First-principles data

With r²SCAN+rVV10, we obtain for Ti_4 on bare CoSi2(111) terminated by a Si-Co-Si trilayer (minimum-energy surface-parallel geometry) (remark: the flat form isn't level) a shortest Ti-Ti distance in the cluster of 2.54 Å, a d_min(Co_surf) of 2.32 Å, a Bader charge transfer from the cluster to the support (positive when the cluster loses electrons) of 3.80 e, a sum of the Hirshfeld spin moments of the cluster atoms of 1.0 μ_B and an adhesion energy relative to the free cluster frozen in its supported geometry (positive = bound) of 17.70 eV.